DFT results

[GGA-PBEsol] Mg4 O1 Se3 in Pm-3m, No. 221 (remark: doubtful: the cell and its end members may not have kept one structure): formation energy referenced to the Fm-3m phases of MgO and MgSe = 344.6 meV atom⁻¹